Crystal  Space group  Method  Remark  Result
cobalt silver antimonide Co3Ag3Sb2  P4mm, no. 99  PET-OMat-S (machine-learned potential)  -  shear modulus (Hill average) 23.06 GPa; Young's modulus (Hill average) 62.67 GPa; elastic constant C11 109.9 GPa; elastic constant C12 66.27 GPa; elastic constant C13 56.54 GPa; elastic constant C33 92.69 GPa
Hg7ZnSe3Te5  R3m, no. 160  PET-OMAD-S (machine-learned potential)  without LO-TO splitting  top optical phonon 181 cm⁻¹